Calculated properties

K2Pb(SeO3)2 [R-3m] by r2SCAN shifted to the HSE06 gap -> direct optical absorption onset E_onset at 1 μm⁻¹ 4.86 eV, computed absorption threshold measured from the band-gap energy 0.46 eV, direct optical absorption onset E_onset at 10 μm⁻¹ 4.97 eV, α at 589 nm (direct transitions only) 0.00 per μm, photovoltaic efficiency limit of a 0.5 μm film from direct optical transitions 0.0 %
Sn3GeO8 [Immm] by DFT-r2SCAN -> EFG V_zz (Ge) 4.21 ×10²¹ V/m², Ge quadrupolar asymmetry parameter η_Q 0.89, unsigned quadrupole coupling constant (QCC) of Ge 19.9 MHz, Ge NQR frequency ν_NQR (highest line) 3.10 MHz